trigonal HfZr3N2 (P-3m1, #164), In in dilute solid solution by DFT-PBEsol → solution energy of In on the Hf site 1.59 eV, solution energy of In on the Hf site at saturation 2.44 eV, volume change per In atom substituting for Hf 2.0 Å³